Computed values

Crystal & Symmetry & Method & Density of electronic states g(E) within roughly 0.4 eV on either side of the Fermi level [states/eV per atom] \\
\hline
Co2PtNiSi4 & Pm & LDA & 0.273 \\